DFT results

Within MACE-MPA-0+D3(BJ) (machine-learned potential), Hf₂ZrS₃Se₃ (space group P31m, No. 157) is found to have a softest optical mode frequency at q = 0 (negative if unstable) of 56.41 1/cm.